At the DFT (PBEsol) level, intermetallic V3W3Mo2(010) surface [Immm, #71] (6.5 Å slab) shows an electronic DOS in a window of about ±0.2 eV centered on the Fermi energy of 1.132 states/eV per atom.